Relaxed structures from a DFT study of interstitial Zn near the interface of amorphous Al2O3 on amorphous InGaZn4O7

They can include metastable forms and reference structures, such as a clean host or a free molecule. Learned potentials proposed many of the starting structures, and made any amorphous part.

A periodic cell (Al52Ga11In11O155Zn45, charge +2), relaxed in r2SCAN:
274
Lattice="11 0 0 0 11 0 0 0 25.5228" pbc="T T T"
O 2.223 0.322 0.074
Al 3.67 1.339 0.101
Zn 3.648 4.386 0.096
O 8.59 7.727 0.119
Zn 0.561 1.308 0.193
O 5.621 4.005 0.165
Al 10.688 4.585 0.402
Zn 2.248 6.944 0.449
Zn 5.11 8.593 0.404
Ga 6.695 0.5 0.508
Zn 10.529 7.911 0.515
O 7.062 9.735 0.567
In 7.542 5.769 0.664
O 3.248 8.822 0.85
Zn 8.657 2.275 1.448
O 6.023 7.173 1.41
O 3.009 5.562 1.476
O 4.018 1.888 1.729
O 10.454 1.538 1.832
O 6.903 1.353 2.112
O 7.8 3.94 2.082
O 0.907 7.593 2.095
In 7.779 8.424 2.107
O 10.858 4.48 2.182
In 5.755 3.194 2.313
Zn 4.483 6.508 2.407
O 8.668 6.551 2.496
Zn 1.375 5.678 2.629
Zn 2.405 8.895 2.705
Zn 10.766 10.877 2.805
O 9.585 9.332 2.923
O 1.709 10.677 3.047
Ga 3.078 0.954 3.072
Zn 0.349 2.758 3.182
O 4.914 4.872 3.335
In 8.972 4.82 3.644
Zn 10.548 7.702 3.574
O 3.838 7.888 3.649
O 6.987 9.569 3.628
Zn 6.339 0.604 3.846
O 2.188 2.439 3.8
O 4.436 10.975 3.815
O 5.511 2.5 4.398
O 1.988 5.461 4.471
Zn 5.308 8.951 4.457
Ga 8.676 10.009 4.58
O 10.223 3.351 4.721
In 3.458 3.84 4.676
O 10.305 0.154 4.777
Zn 5.761 5.77 4.849
O 0.979 8.376 4.861
O 10 6.298 5.003
Zn 2.651 7.286 5.11
O 7.695 0.427 5.337
O 7.595 5.038 5.279
Zn 1.032 10.325 5.271
O 6.377 7.403 5.578
Zn 4.344 0.548 5.691
In 0.402 4.818 5.754
O 8.969 8.623 5.754
Zn 9.457 1.584 5.885
Ga 8.151 6.872 5.913
O 4.671 4.675 6.099
O 2.489 0.273 6.179
In 6.48 3.259 6.175
O 5.085 9.776 6.207
In 10.78 7.946 6.615
O 1.872 3.591 6.666
O 3.302 7.743 6.853
Zn 6.681 10.806 6.901
Zn 1.551 1.671 7.006
O 5.441 1.471 7.054
O 8.219 2.467 7.117
Zn 5.397 8.173 7.256
O 0.611 6.162 7.434
O 0.799 9.541 7.411
Zn 2.877 9.621 7.39
O 10.739 1.51 7.566
O 8.788 6.916 7.725
Zn 4.703 5.123 7.982
O 6.269 4.041 8.208
Zn 2.383 6.811 8.231
O 6.782 9.605 8.409
Zn 9.705 2.882 8.497
Ga 1.991 3.857 8.522
O 5.612 6.765 8.54
Zn 4.238 1.204 8.551
Zn 0.063 10.865 8.605
Zn 6.983 2.321 8.749
Zn 7.306 5.637 8.85
O 2.594 2.155 8.927
Zn 10.259 5.733 8.922
O 3.874 10.323 8.924
O 3.136 5.141 9.137
In 8.378 8.518 9.167
O 8.81 4.489 9.309
O 0.419 4.007 9.431
O 9.551 10.16 9.683
O 2.36 7.775 9.842
O 5.67 1.408 9.934
O 8.569 2.047 10.014
Zn 5.714 10.251 10.034
O 10.419 7.166 10.226
O 1.169 10.995 10.231
O 7.526 7.088 10.424
Zn 5.52 7.333 10.379
In 2.854 9.653 10.682
Ga 8.595 0.405 10.811
In 2.099 1.731 10.974
Ga 8.41 3.678 11.043
Ga 1.062 7.307 11.017
Zn 3.45 5.159 11.18
O 4.77 8.895 11.249
O 6.585 3.933 11.289
O 7.207 10.372 11.287
Ga 5.391 2.506 11.355
Zn 0.401 4.419 11.364
Zn 10.8 10.001 11.379
O 3.697 3.237 11.626
Zn 8.989 6.946 11.718
O 9.592 4.917 11.822
O 3.393 0.355 11.876
O 4.903 6.191 11.917
O 1.678 5.815 12.014
O 1.193 8.832 12.047
O 9.813 0.44 12.189
O 0.701 2.69 12.232
O 9.413 8.653 12.624
Zn 6.467 5.371 12.668
O 8.38 2.573 12.758
Zn 7.749 9.57 12.936
Zn 4.691 7.882 12.96
O 5.553 1.677 13.128
Ga 10.117 1.993 13.175
Al 4.062 0.561 13.458
O 7.992 6.266 13.543
Zn 0.015 8.576 13.664
Zn 9.605 5.241 13.759
Zn 4.23 3.346 13.861
Al 1.933 6.13 13.948
O 2.969 7.574 13.879
Ga 7.057 2.513 14.004
Zn 1.547 2.682 14.077
O 6.335 8.337 14.066
O 6.183 4.17 14.237
O 2.624 4.475 14.164
O 0.141 6.628 14.174
O 3.153 1.667 14.414
O 4.216 9.994 14.354
O 0.133 1.262 14.525
O 10.199 3.609 14.454
O 7.254 10.647 14.494
Al 7.571 7.314 14.911
O 1.196 9.612 14.909
Al 2.847 8.935 14.976
Al 5.849 9.765 15.175
Al 0.274 10.949 15.589
O 7.696 1.929 15.666
O 9.098 7.712 15.805
Al 8.076 0.215 15.898
O 4.568 3.365 15.946
Al 2.871 4.56 16.013
Al 5.827 4.852 15.955
O 4.263 5.775 15.958
O 1.755 6.09 15.951
Al 0.06 6.682 16.006
O 9.641 10.384 16.029
O 1.332 3.344 16.145
Al 10.537 3.634 16.153
O 6.712 6.446 16.15
O 5.455 0.181 16.422
O 10.076 5.32 16.613
Al 4.87 1.839 16.741
O 3.141 8.475 16.654
O 6.566 8.989 16.666
O 7.343 4.216 16.953
Al 9.638 8.882 16.994
O 0.813 0.596 17.131
Al 1.814 2.024 17.137
O 0.246 8.126 17.115
Al 7.727 2.524 17.404
O 9.652 2.744 17.405
Al 3.493 6.494 17.407
O 3.365 1.418 17.466
Al 8.561 5.332 17.58
O 7.708 0.259 17.689
Al 6.403 7.458 17.717
O 2.952 4.679 17.834
Al 1.823 8.599 17.839
Al 6.036 10.293 17.934
O 5.93 2.424 18.064
O 5.035 6.47 18.38
O 7.813 6.647 18.49
O 2.443 7.195 18.675
O 9.416 9.444 18.69
O 1.358 2.451 18.815
O 5.854 8.796 18.947
O 1.717 10.022 18.915
Al 0.876 0.639 19.008
Al 8.706 0.109 19.148
O 9.214 4.664 19.18
Zn 3.956 1.362 19.267
O 8.053 2.326 19.298
Al 9.765 2.915 19.281
Al 2.392 3.952 19.297
O 5.307 0.117 19.396
O 10.198 0.969 19.5
Al 6.454 3.013 19.691
O 1.146 5.053 20.016
Al 5.182 5.908 20.049
O 3.665 3.008 20.107
O 6.533 4.748 20.075
Al 8.16 5.744 20.143
Al 10.003 8.584 20.133
O 0.666 8.073 20.233
Al 1.96 6.673 20.299
Al 5.018 8.727 20.508
O 9.03 7.27 20.581
O 7.753 10.78 20.58
O 3.571 5.622 20.669
Al 1.627 9.527 20.661
O 1.323 0.441 20.871
O 10.613 2.975 20.93
Al 6.123 0.369 21.013
O 3.203 8.635 20.975
O 5.846 2.14 21.096
O 5.796 7.209 21.119
Al 0.627 4.281 21.493
O 9.937 9.665 21.549
Al 10.898 1.394 21.71
O 5.344 9.934 21.726
Al 4.174 2.717 21.793
O 8.473 5.448 22.01
O 1.827 6.593 22.137
O 2.188 3.674 22.156
Al 8.511 10.535 22.206
Al 8.982 7.12 22.314
O 3.805 1.099 22.418
O 9.296 1.188 22.475
O 1.316 9.608 22.493
Al 3.322 5.405 22.552
Al 2.271 0.272 22.686
O 4.723 4.133 22.779
Al 2.866 8.185 22.803
O 6.87 0.373 22.927
O 7.653 8.019 22.919
O 10.82 4.774 22.996
Al 5.959 7.295 23.023
O 4.181 6.967 23.1
O 1.013 1.484 23.185
O 10.444 7.488 23.212
O 7.56 3.367 23.379
Al 9.004 4.495 23.371
Al 10.68 9.275 23.381
Al 5.124 10.471 23.449
Al 7.95 1.666 23.554
O 3.354 9.893 23.648
Al 0.845 6.343 23.704
O 9.009 9.929 23.84
Al 1.726 3.28 23.893
Al 6.064 4.263 23.955
O 2.341 5.107 24.135
O 6.562 5.933 24.09
O 5.819 8.862 24.132
O 1.95 7.828 24.31
Al 7.742 8.886 24.55
O 3.171 2.716 24.729
O 5.114 0.486 25.02
O 9.084 4.681 25.139
O 0.324 9.554 25.092
Al 2.159 9.563 25.122
O 0.496 3.196 25.205
O 8.088 1.45 25.265
O 0.317 6.149 25.436

A periodic cell (Al52Ga11In11O155Zn45), relaxed in r2SCAN:
274
Lattice="11 0 0 0 11 0 0 0 25.5228" pbc="T T T"
Al 3.636 1.36 0.041
O 5.554 3.873 0.13
Zn 3.61 4.374 0.075
O 8.578 7.758 0.144
Zn 0.574 1.312 0.311
Al 10.681 4.581 0.4
Zn 2.216 7.008 0.436
Zn 5.087 8.626 0.382
Ga 6.632 0.491 0.525
Zn 10.508 7.887 0.511
O 7.003 9.723 0.571
In 7.546 5.782 0.695
O 3.206 8.858 0.773
O 3 5.592 1.416
O 5.997 7.193 1.391
Zn 8.618 2.277 1.475
O 3.955 1.887 1.681
O 10.408 1.53 1.856
O 6.864 1.352 2.116
O 7.74 3.947 2.064
O 0.899 7.59 2.062
In 7.753 8.425 2.131
O 10.854 4.476 2.17
In 5.694 3.178 2.315
Zn 4.476 6.495 2.392
O 8.645 6.542 2.493
Zn 1.383 5.664 2.616
Zn 2.389 8.902 2.671
Zn 10.741 10.868 2.829
O 9.565 9.314 2.957
O 1.695 10.688 2.966
Ga 3.068 0.955 3.059
Zn 0.333 2.761 3.202
O 4.879 4.857 3.335
Zn 10.553 7.68 3.548
In 8.942 4.801 3.639
O 3.82 7.895 3.608
O 6.986 9.566 3.662
O 4.445 10.947 3.747
Zn 6.368 0.572 3.834
O 2.171 2.432 3.791
O 5.448 2.448 4.436
Zn 5.254 8.988 4.431
O 1.949 5.472 4.472
Ga 8.692 9.996 4.625
O 10.183 3.34 4.719
In 3.412 3.849 4.72
O 10.322 0.139 4.795
Zn 5.763 5.778 4.829
O 1.005 8.403 4.802
O 9.951 6.345 4.994
Zn 2.653 7.272 5.086
Zn 1.089 10.359 5.245
O 7.707 0.434 5.342
O 7.577 5.014 5.278
O 6.402 7.417 5.544
Zn 4.424 0.686 5.607
In 0.353 4.836 5.786
Zn 9.466 1.618 5.85
Ga 8.175 6.872 5.911
O 8.96 8.668 5.882
O 2.567 0.354 6.083
O 4.702 4.681 6.093
In 6.492 3.268 6.176
O 5.036 9.808 6.199
In 10.842 8.021 6.573
O 1.919 3.635 6.653
O 3.352 7.719 6.821
Zn 1.585 1.716 6.913
Zn 6.686 10.782 6.893
O 5.504 1.465 7.089
O 8.238 2.463 7.14
Zn 5.447 8.145 7.207
Zn 3.049 9.671 7.23
O 0.936 9.595 7.335
O 10.787 1.535 7.528
O 0.587 6.241 7.454
O 8.697 6.814 7.749
Zn 4.693 5.119 7.962
O 6.244 4.006 8.245
Zn 2.384 6.851 8.203
O 6.81 9.547 8.377
Zn 4.259 1.224 8.548
Zn 9.746 2.902 8.454
Ga 1.997 3.865 8.517
O 5.617 6.749 8.527
Zn 0.137 10.883 8.503
Zn 6.991 2.276 8.72
Zn 7.301 5.607 8.779
Zn 10.237 5.76 8.905
O 3.907 10.326 8.882
O 2.635 2.184 8.952
O 3.131 5.175 9.129
In 8.382 8.425 9.172
O 8.808 4.465 9.287
O 0.415 4.052 9.405
O 9.603 10.116 9.579
O 2.215 7.804 9.824
O 5.736 1.335 9.94
Zn 5.696 10.171 9.964
O 8.637 2.006 10.064
O 1.221 0.022 10.177
O 10.266 7.146 10.334
Zn 5.552 7.257 10.378
O 7.52 7.037 10.488
Ga 8.546 0.285 10.633
In 2.869 9.626 10.592
In 2.186 1.737 11
Ga 8.436 3.683 10.965
Ga 0.958 7.283 11.008
Zn 3.489 5.109 11.102
O 4.743 8.82 11.182
Zn 10.886 10.081 11.208
O 7.233 10.201 11.195
Ga 5.445 2.39 11.394
O 6.65 3.795 11.359
Zn 0.374 4.338 11.363
O 3.774 3.209 11.61
O 3.462 0.28 11.8
O 9.582 4.835 11.854
O 1.664 5.774 11.943
O 4.909 6.123 11.92
Zn 8.89 6.832 11.872
O 0.59 2.546 12.107
O 0.975 8.796 12.055
O 9.596 0.145 12.194
Zn 6.382 5.208 12.708
Zn 4.778 7.872 12.923
Ga 10.127 1.708 13.004
Zn 7.728 9.771 12.982
O 5.629 1.519 13.128
O 8.532 2.661 13.102
Al 4.035 0.555 13.418
O 8.994 8.316 13.359
O 7.932 5.989 13.602
Al 2.019 6.114 13.731
Zn 10.897 8.605 13.707
Zn 9.285 4.625 13.801
O 3.06 7.554 13.786
Zn 4.181 3.34 13.859
O 6.317 8.454 14.023
O 3.056 1.762 14.118
Ga 7.055 2.302 14.182
Zn 1.393 2.759 14.196
O 6.109 3.984 14.267
O 2.696 4.56 14.251
O 0.517 6.867 14.365
O 4.16 10.052 14.392
O 0.041 1.259 14.46
O 10.834 4.009 14.56
Al 7.713 7.465 14.624
O 7.205 10.771 14.631
O 1.228 9.687 14.777
Al 2.809 8.902 14.888
Al 5.762 9.834 15.218
Al 0.338 10.992 15.561
O 7.894 1.952 15.866
Al 5.855 4.831 15.92
Al 8.135 0.226 16.047
O 4.278 5.72 16.028
O 6.755 6.5 15.985
O 9.688 10.371 15.96
O 4.581 3.265 16.087
Al 0.304 6.733 16.101
O 8.808 7.764 16.079
Al 3.003 4.365 16.165
O 1.647 3.113 16.269
Al 0.094 4.165 16.289
O 1.551 5.577 16.435
O 5.383 0.283 16.549
O 3.059 8.284 16.522
O 10.021 5.639 16.613
O 6.136 8.959 16.697
O 7.468 4.374 16.794
Al 8.3 5.986 16.874
Al 9.709 8.938 16.989
O 0.888 0.47 17.097
Al 4.909 1.886 17.107
O 0.336 8.236 17.066
O 10.03 3.167 17.312
Al 8.13 2.861 17.446
Al 1.688 1.906 17.516
Al 3.487 6.422 17.472
O 7.748 10.88 17.75
Al 6.327 7.565 17.778
Al 1.932 8.643 17.831
O 3.358 1.521 17.951
O 3.267 4.633 18.024
Al 6.047 10.304 17.968
O 6.258 2.525 18.142
O 7.727 6.612 18.45
O 4.987 6.639 18.46
O 2.388 7.167 18.653
O 9.514 9.357 18.683
O 2.32 10.008 18.857
O 8.951 1.8 18.967
O 1.22 2.863 18.951
Al 10.375 3.033 19.07
O 5.964 8.887 19.095
Al 8.972 0.027 19.177
Al 3.384 0.376 19.293
O 5.152 0.251 19.357
Al 2.566 4.122 19.51
O 9.011 4.192 19.577
Al 5.745 3.143 19.696
O 6.41 4.759 20.039
Al 8.139 5.644 20.014
O 1.139 5.19 20.101
Al 5.162 5.977 20.083
Al 10.036 8.463 20.075
O 10.702 0.155 20.211
O 4.016 2.991 20.202
O 0.761 8.378 20.194
Al 2.021 6.92 20.358
O 9.303 6.965 20.406
Al 1.221 10.113 20.384
O 7.808 10.753 20.529
Al 5.042 8.67 20.58
Zn 8.366 2.671 20.75
O 3.566 5.539 20.66
O 2.426 0.425 20.805
Al 6.186 0.382 20.874
O 6.497 2.138 20.928
O 10.627 2.817 20.961
O 3.317 8.33 21
O 5.847 7.185 21.194
Al 0.574 4.238 21.443
O 9.536 9.136 21.644
O 5.307 10.025 21.638
Al 10.881 1.187 21.729
Al 3.885 2.776 21.979
O 8.382 5.555 22.049
O 2.248 3.677 22.056
O 1.857 6.617 22.153
Al 9.019 7.265 22.165
Al 8.395 10.411 22.2
O 9.207 1.147 22.405
O 0.841 10.218 22.362
Al 2.386 0.322 22.613
Al 3.315 5.388 22.557
O 4.03 1.17 22.666
O 4.729 4.114 22.8
Al 3.001 8.07 22.772
O 6.849 0.336 22.934
O 1.122 1.629 23
O 10.817 4.714 22.968
O 7.645 7.988 22.978
Al 6.005 7.227 23.086
O 4.236 6.842 23.186
O 10.45 7.458 23.238
O 7.607 3.343 23.345
Al 8.966 4.615 23.383
Al 10.606 9.281 23.399
Al 5.096 10.565 23.373
O 3.241 9.864 23.455
Al 7.934 1.614 23.585
Al 0.837 6.348 23.679
Al 1.617 3.274 23.861
O 8.968 9.985 23.878
Al 6.07 4.207 23.978
O 2.275 5.071 24.073
O 5.752 8.883 24.075
O 6.582 5.868 24.166
O 1.948 7.868 24.221
Al 7.717 8.897 24.569
O 3.093 2.739 24.683
O 5.059 0.431 25.039
Al 2.111 9.574 25.032
O 9.083 4.716 25.145
O 0.294 9.514 25.086
O 0.433 3.156 25.198
O 8.03 1.447 25.29
O 2.188 0.34 25.447
O 0.339 6.134 25.419

A periodic cell (Al52Ga11In11O155Zn45, charge +1, net moment 1 μB), relaxed in r2SCAN:
274
Lattice="11 0 0 0 11 0 0 0 25.5228" pbc="T T T"
Al 3.616 1.337 0.042
Zn 3.55 4.359 0.085
O 8.562 7.734 0.131
O 5.518 3.966 0.167
Zn 0.546 1.309 0.28
Al 10.678 4.551 0.345
Zn 5.082 8.597 0.404
Ga 6.616 0.487 0.531
Zn 2.2 6.984 0.451
Zn 10.504 7.908 0.476
O 7 9.721 0.576
In 7.555 5.787 0.701
O 3.203 8.843 0.788
Zn 8.594 2.285 1.448
O 6.001 7.176 1.42
O 2.971 5.578 1.451
O 3.942 1.888 1.678
O 10.394 1.541 1.84
O 6.844 1.363 2.119
O 7.739 3.963 2.073
O 10.856 4.448 2.123
O 0.872 7.599 2.067
In 7.745 8.435 2.133
In 5.685 3.201 2.315
Zn 4.449 6.504 2.402
O 8.67 6.566 2.514
Zn 1.34 5.667 2.617
Zn 2.366 8.912 2.668
Zn 10.733 10.887 2.839
O 9.546 9.342 2.957
O 1.68 10.7 2.961
Ga 3.047 0.967 3.059
Zn 0.323 2.767 3.188
O 4.864 4.877 3.35
Zn 10.521 7.695 3.554
O 3.799 7.911 3.621
In 8.933 4.815 3.651
O 6.957 9.58 3.655
O 2.16 2.446 3.799
O 4.412 10.982 3.793
Zn 6.327 0.611 3.856
O 5.464 2.494 4.415
O 1.94 5.477 4.471
Zn 5.248 8.985 4.452
Ga 8.654 10.013 4.617
O 10.188 3.362 4.713
In 3.41 3.853 4.716
O 10.292 0.161 4.803
O 0.957 8.404 4.836
Zn 5.733 5.786 4.851
O 9.954 6.332 5.02
Zn 2.622 7.298 5.095
O 7.561 5.041 5.281
Zn 1.013 10.34 5.316
O 7.676 0.444 5.352
O 6.365 7.421 5.575
Zn 4.347 0.624 5.659
In 0.363 4.83 5.777
O 8.936 8.663 5.84
Zn 9.445 1.604 5.894
Ga 8.14 6.881 5.923
O 4.665 4.688 6.115
O 2.496 0.31 6.156
In 6.468 3.277 6.184
O 5.032 9.803 6.217
In 10.787 7.973 6.604
O 1.876 3.609 6.672
O 3.301 7.741 6.839
Zn 6.652 10.819 6.909
Zn 1.544 1.69 7.001
O 5.442 1.491 7.066
O 8.221 2.493 7.132
Zn 5.395 8.173 7.241
Zn 2.949 9.653 7.338
O 0.832 9.563 7.401
O 0.603 6.197 7.45
O 10.741 1.51 7.586
O 8.741 6.883 7.748
Zn 4.706 5.146 7.991
O 6.269 4.055 8.233
Zn 2.377 6.84 8.236
O 6.773 9.628 8.422
Zn 9.718 2.9 8.505
Ga 2 3.87 8.53
Zn 4.243 1.22 8.56
O 5.616 6.786 8.553
Zn 0.08 10.861 8.617
Zn 7.001 2.335 8.758
Zn 7.32 5.646 8.843
Zn 10.268 5.748 8.931
O 3.884 10.338 8.928
O 2.603 2.17 8.952
In 8.373 8.524 9.136
O 3.14 5.158 9.153
O 8.822 4.498 9.343
O 0.432 4.023 9.449
O 9.564 10.147 9.708
O 5.69 1.414 9.941
O 2.381 7.773 9.872
O 8.591 2.053 10.037
Zn 5.731 10.267 10.055
O 10.446 7.166 10.258
O 1.173 10.992 10.258
O 7.543 7.117 10.446
Zn 5.541 7.343 10.391
In 2.869 9.661 10.673
Ga 8.615 0.406 10.82
In 2.116 1.736 10.988
Ga 1.085 7.31 11.048
Ga 8.437 3.69 11.064
Zn 3.486 5.16 11.166
O 6.611 3.929 11.323
O 4.784 8.905 11.26
O 7.218 10.396 11.329
Ga 5.418 2.503 11.368
Zn 0.413 4.426 11.377
Zn 10.814 9.987 11.401
O 3.733 3.247 11.659
Zn 9.007 6.966 11.725
O 3.425 0.356 11.866
O 9.611 4.943 11.854
O 4.923 6.196 11.94
O 1.711 5.815 12.045
O 1.212 8.83 12.094
O 9.817 0.422 12.223
O 0.714 2.691 12.241
Zn 6.484 5.365 12.69
O 9.443 8.633 12.702
O 8.421 2.595 12.785
Zn 4.721 7.897 12.963
Zn 7.797 9.595 12.963
O 5.595 1.649 13.135
Ga 10.146 1.985 13.183
Al 4.081 0.575 13.452
O 7.99 6.265 13.59
Zn 0.059 8.6 13.731
Zn 9.626 5.272 13.787
Zn 4.242 3.333 13.86
Al 1.997 6.126 13.928
O 3.009 7.581 13.914
Ga 7.085 2.485 14.015
Zn 1.544 2.706 14.11
O 6.318 8.354 14.107
O 2.651 4.481 14.216
O 6.177 4.133 14.251
O 0.232 6.636 14.253
O 3.151 1.691 14.364
O 10.285 3.647 14.447
O 4.238 10.03 14.378
O 7.3 10.637 14.548
O 0.145 1.288 14.564
Al 7.551 7.339 14.931
Al 2.892 8.957 14.992
O 1.256 9.661 14.98
Al 5.857 9.809 15.21
O 7.841 1.928 15.645
Al 0.36 0.02 15.669
Al 8.175 0.217 15.912
O 9.002 7.778 15.867
O 4.57 3.314 15.997
Al 5.858 4.801 15.964
O 4.322 5.732 15.997
Al 2.944 4.494 16.063
O 1.861 6.068 16.089
Al 0.178 6.615 16.061
O 9.735 10.399 16.052
O 1.357 3.37 16.204
Al 10.566 3.662 16.151
O 6.784 6.408 16.21
O 5.472 0.232 16.466
O 10.048 5.349 16.575
O 3.179 8.454 16.654
O 6.497 9.005 16.694
Al 4.87 1.848 16.913
O 7.405 4.197 16.88
Al 9.667 8.9 17.014
O 0.237 8.073 17.095
O 0.829 0.724 17.224
Al 1.837 2.171 17.339
Al 7.815 2.527 17.37
O 9.746 2.756 17.437
Al 8.43 5.525 17.429
Al 3.457 6.448 17.399
O 3.361 1.453 17.643
O 7.803 0.266 17.706
Al 6.324 7.519 17.74
Al 1.818 8.537 17.774
O 3.016 4.578 17.912
Al 6.077 10.348 17.964
O 6.088 2.45 18.058
O 4.988 6.506 18.403
O 7.715 6.735 18.517
O 2.407 7.157 18.656
O 9.48 9.504 18.701
O 1.596 9.907 18.822
O 1.354 2.485 19.016
O 5.814 8.851 18.971
Al 1.008 0.601 19.07
O 9.136 4.811 19.058
Al 8.803 0.203 19.224
Al 9.785 3.2 19.217
O 8.23 2.259 19.313
O 5.394 0.261 19.369
Zn 3.696 1.083 19.527
Al 2.565 4.012 19.52
Al 6.548 2.939 19.697
O 10.439 0.719 19.938
O 6.543 4.691 20.03
O 1.096 5.079 19.971
Al 5.175 5.823 20.017
Al 8.102 5.814 20.107
Al 10.03 8.615 20.139
O 3.825 2.914 20.19
Al 1.905 6.677 20.276
O 0.676 8.066 20.278
O 9.067 7.271 20.532
Al 5.036 8.626 20.518
O 2.178 0.308 20.619
O 3.536 5.481 20.584
Al 1.764 9.47 20.588
O 7.792 10.77 20.593
O 10.425 3.126 20.898
O 3.234 8.47 20.946
Al 6.161 0.315 20.99
O 5.816 7.113 21.099
O 6.06 2.103 21.169
Al 0.533 4.37 21.46
Al 10.635 1.526 21.63
O 9.817 9.547 21.629
O 5.321 9.898 21.667
Al 4.439 2.628 21.818
O 8.409 5.505 21.983
O 2.092 3.769 22.074
O 1.835 6.552 22.109
Al 8.991 7.178 22.269
O 1.225 9.772 22.347
Al 8.453 10.495 22.266
Al 2.322 0.308 22.487
O 3.962 1.08 22.542
O 9.174 1.201 22.51
Al 3.268 5.306 22.519
O 0.999 1.522 22.809
O 4.723 4.1 22.783
Al 2.929 8.082 22.784
O 7.637 8.031 22.91
O 6.818 0.306 22.953
O 10.741 4.82 22.978
Al 5.972 7.248 23.037
O 4.202 6.852 23.059
O 10.443 7.49 23.204
Al 10.664 9.294 23.335
O 7.5 3.388 23.392
Al 8.917 4.553 23.362
Al 5.074 10.477 23.408
O 3.326 9.821 23.534
Al 7.835 1.674 23.567
Al 0.823 6.337 23.685
Al 1.671 3.263 23.788
O 8.985 9.94 23.898
Al 6.02 4.27 24.009
O 2.292 5.075 24.108
O 6.577 5.919 24.124
O 5.776 8.829 24.11
O 1.944 7.808 24.243
Al 7.709 8.888 24.563
O 3.095 2.702 24.661
O 5.05 0.431 25.03
O 0.317 9.52 25.037
Al 2.137 9.566 25.021
O 0.422 3.131 25.088
O 9.055 4.687 25.131
O 7.978 1.465 25.274
O 0.304 6.133 25.414
O 2.163 0.333 25.45
